Simulation summary

[PBEsol ΔSCF on r2SCAN+rVV10 geometries] clean β-Ga2O3(010) slab, Ga atom (in C4H10Ga; bonded to 2 C, and to 2 O of the surface) of reacted GaEt3 (split into C4H10Ga (on O) and C2H5 (on Ga)), adsorbate coverage of 0.73 per nm² (remark: its lab check passed, but had no case like this; the surface is metastable, as it has a lower form; other products may be lower): gallium 2p3/2 core-electron binding energy shift (ΔCEBE) from the same level in the substrate = -0.16 eV
[rev-vdW-DF2] the reaction SiI* + H* → HI* + Si* on Si-terminated TaSi2(10-12) precovered with 7.9 Si per nm², 1.53 nm² cell (remark: this method missed its lab check on clean surfaces' barriers; the clean surface's value is doubtful): TS energy shift, covered minus clean surface, gas-referenced = -0.10 eV
[HSE06] hafnium silicate (I41/amd, tetragonal), complex formed by a substitutional boron impurity at the silicon site and interstitial hydrogen, charge -1, spin 1/2, about C1 symmetry, nucleus: B with 3 O at 1.44 to 1.48 Å, part of the defect and with the most spin (remark: this charge is never the stable one; in a test radical the isotropic part was over 25% off the all-electron value): smallest-magnitude principal value of the ¹¹B hyperfine tensor = 193 MHz, principal ¹¹B hyperfine coupling constant with the second-largest absolute value = 194 MHz, ¹¹B hyperfine tensor eigenvalue of largest magnitude = 281 MHz, core-polarization contribution to the ¹¹B isotropic hyperfine coupling constant = -31.7 MHz
[r²SCAN] non-crystalline InGaZnO4, Ga atom (neighbours O at 1.86, 1.86, 1.89 and 2.19 Å; H at 1.74 Å; nearest metal Zn at 3.03 Å; 1.74 Å from the defect) at an O vacancy holding one H (charge 0; as H on metal; the missing O was bonded to 2 In and 1 Zn; nearest metals In at 2.0 Å, In at 2.0 Å, Zn at 2.2 Å, Ga at 2.9 Å and Ga at 3.0 Å) (remark: a learned potential made the glass; it may ionize in a larger cell; this form is never the stable one in HSE06): spin-up minus spin-down s-electron count in the atomic PAW sphere = 0.004 electrons, p-orbital spin population in the atom's PAW sphere = 0.010 electrons, n_d↑ − n_d↓ in the atom's PAW sphere = 0.004 electrons